tetragonal Ag₂SeF₆ (P4₂/mnm) was studied in r2SCAN shifted to the HSE06 gap, where its refractive index at 589 nm (E ⊥ c) equals 1.82 and its refractive index along the c axis at 589 nm equals 1.83. Within r2SCAN+U, rhombohedral K₂Co₃AcF₁₂ (R-3) is found to have a DOS(EF) of 0.30 per eV per atom.